Simulation summary

Cr1 Mo2 Pd4 Pt4 W1 [#25] / WC (remark: doubtful: it includes the strain energy of another functional's geometry) / enthalpy of mixing ΔH_mix from the Pmm2 end members MoWPt₂Pd₂ and CrMoPt₂Pd₂: -6.803 meV per atom